With r2SCAN+rVV10, we obtain for Cu3PdSbSe5 in P-1 a formation energy from the elements of -0.23 eV per atom.